{"compound": "NiIr3Co4", "space_group": "C222", "method": "PET-OMat-S (machine-learned potential)", "E_form [eV atom⁻¹]": 0.03}
{"compound": "rhombohedral NaScSeTe", "space_group": "R3m", "method": "vdW-DF-C09", "wavenumber of the lowest-lying optical phonon at the Brillouin zone centre (negative if imaginary) [cm⁻¹]": 109.0}
{"compound": "V5Zn", "space_group": "Cmmm", "system": "on the lattice of V5Au", "method": "PET-MAD-S 1.6 (machine-learned potential)", "remark": "without LO-TO splitting", "highest-frequency Γ mode without LO–TO splitting [cm⁻¹]": 271}
{"compound": "cubic BaSrMgMoO6", "space_group": "F-43m", "method": "PET-MAD-S 1.6 (machine-learned potential)", "bulk elastic modulus [GPa]": 132}
{"compound": "ScBi2SbSe2Te4", "space_group": "Pm", "method": "rVV10", "E_form [eV atom⁻¹]": -0.52}
{"compound": "rhombohedral CaPbSSe", "space_group": "R3m", "method": "MN12-SX", "calculated E_gap [eV]": 2.45}
{"compound": "hexagonal LaGeAl", "space_group": "P63/mmc", "method": "DFT (r2SCAN)", "remark": "doubtful", "D(E) averaged from about 0.2 eV below to about 0.2 eV above EF [states/eV per atom]": 0.272}
{"compound": "monoclinic ZrMoSi2 (zirconium molybdenum silicide)", "space_group": "P21/m", "method": "PET-OMat-S (machine-learned potential)", "remark": "doubtful: it relaxed to a cell whose proportions differ from the given one's by over 8%; without LO-TO splitting", "highest-frequency Γ mode without LO–TO splitting [cm⁻¹]": 423}